Simulation summary

crystal & system & functional & result \\
\hline
gaseous SnH2(py) & name: dihydrido(pyridine)tin & ωB97M-V without VV10//ωB97X-D3(BJ) & molecular dipole moment 6.37 D \\
isolated Ar⁰–Se⁰ atom pair & lowest state found, positive when the dipole vector (− to +) points toward Se & scalar-relativistic r2SCAN & dipole moment at a separation of 0.5 Å -0.24 D; dipole moment at a separation of 0.6 Å -0.69 D; dipole moment at a separation of 0.7 Å -0.61 D; dipole moment at a separation of 0.8 Å -2.29 D; dipole moment at a separation of 0.9 Å -2.38 D; dipole moment at a separation of 1 Å -2.58 D \\